## loss of one H atom from adsorbed HCOOH to the Mo(110) surface, leaving COOH* and H*, at a (CH3)3CN precoverage of 2.9 per nm², simulation cell of 1.75 nm² in the surface plane
optB88-vdW//rev-vdW-DF2 results
remark: the same calculation in rev-vdW-DF2 missed its lab check on clean surfaces' barriers
reaction barrier measured from the adsorbed reactant: 0.21 eV
reverse activation barrier from the separately adsorbed products: 0.89 eV

## the reaction HCOOH* → HCO* + OH* on Ru(0001) precovered with 0.6 cymene per nm², 1.59 nm² cell, cymene: p-cymene
optB88-vdW//rev-vdW-DF2 results
remark: the same calculation in rev-vdW-DF2 missed its lab check on clean surfaces' barriers
reaction barrier measured from the adsorbed reactant: 0.25 eV

## AlCl3F(a) → AlCl2F(a) + Cl(a) on RuAl(110)-Al/Ru
rev-vdW-DF2 results
remark: this method missed its lab check
reaction barrier measured from the adsorbed reactant: 0.18 eV

## loss of one H atom from adsorbed H2O to the Rh(111) surface, leaving OH* and H*, at a CH2CHCH2 precoverage of 3.0 per nm², simulation cell of 1.01 nm² in the surface plane
RPBE//rev-vdW-DF2 results
reaction barrier measured from the adsorbed reactant: 1.10 eV
reverse activation barrier from the separately adsorbed products: 0.69 eV
transition-state energy referenced to the vapor-phase reactant: 1.14 eV

## the reaction OCHCC(O)O* → CHCC(O)O* + O* on Ir(100)
rev-vdW-DF2 results
remark: this method missed its lab check; the barrier may be too low, as DFT didn't follow the whole path
reaction barrier measured from the adsorbed reactant: 1.08 eV

## bond scission of adsorbed Al(C2H5)2 that gives Al(C2H5)* and C2H5* on the Al-terminated (100) surface of NiAl
RPBE//rev-vdW-DF2 results
reaction barrier measured from the adsorbed reactant: 0.09 eV